Simulation summary

r2SCAN predicts that rhombohedral rubidium lead trifluoride (RbPbF<sub>3</sub>) (R3c) has a density of 5.66 g cm⁻³, an energy relative to competing phases of 15 meV atom⁻¹ and a cohesive energy E<sub>c</sub> of 3.93 eV/atom. r2SCAN+rVV10 predicts that AuCa<sub>2</sub>N (Cmcm, orthorhombic) has a density of 6.24 g cm⁻³, an energy relative to competing phases of -36 meV atom⁻¹, a cohesive energy E<sub>c</sub> of 4.19 eV/atom and a total DOS at the Fermi energy of 0.08 per eV per atom. r2SCAN gives monoclinic TaMo<sub>2</sub>S<sub>6</sub> (Cm) a density of 5.43 g cm⁻³, an energy relative to competing phases of 9 meV atom⁻¹, a cohesive energy E<sub>c</sub> of 5.15 eV/atom and a total DOS at the Fermi energy of 0.29 per eV per atom. r2SCAN+rVV10 gives tetragonal La<sub>4</sub>H<sub>9</sub> (I4/mmm) a density of 5.28 g cm⁻³, an energy relative to competing phases of -3 meV atom⁻¹, a cohesive energy E<sub>c</sub> of 3.67 eV/atom and a total DOS at the Fermi energy of 0.22 per eV per atom. r2SCAN gives tetragonal Zr<sub>2</sub>NbH<sub>2</sub> (I4/mmm) a density of 6.61 g cm⁻³, an energy relative to competing phases of 144 meV atom⁻¹, a cohesive energy E<sub>c</sub> of 4.74 eV/atom and a total DOS at the Fermi energy of 0.79 per eV per atom. r2SCAN+rVV10 predicts that orthorhombic KZnScS<sub>3</sub> (Cmcm) has a density of 3.08 g cm⁻³, an energy relative to competing phases of 23 meV atom⁻¹ and a cohesive energy E<sub>c</sub> of 4.35 eV/atom. r2SCAN predicts that orthorhombic Cu<sub>2</sub>SiSeS<sub>2</sub> (Imm2) has a density of 4.45 g cm⁻³, an energy relative to competing phases of 3 meV atom⁻¹ and a cohesive energy E<sub>c</sub> of 3.97 eV/atom. r2SCAN gives PdTi3S6 (P31m) a density of 3.86 g cm⁻³, an energy relative to competing phases of 40 meV atom⁻¹ and a cohesive energy E<sub>c</sub> of 4.93 eV/atom.